First-principles data

Compound & System & Theory & Remark & Change in electron Schottky barrier height on polarization reversal (P away from minus toward the electrode) [eV] \\
\hline
MFM capacitor of o-phase (Pca21) Hf$_{0.5}$Zr$_{0.5}$O$_{2}$ (001) with its TaN(001) top and bottom electrodes shorted & ordered alloy, 8 cation layers thick, TaN (NaCl structure) strained to the film's in-plane lattice, single-domain state, abrupt interfaces, polarization zero at cubic fluorite & PBEsol with a finer k-mesh on r2SCAN+rVV10 geometries & the same calculation in r2SCAN+rVV10 missed its lab check; the electrode is strained by up to 6.9%; includes any change in the interface's bonding & 0.43 \\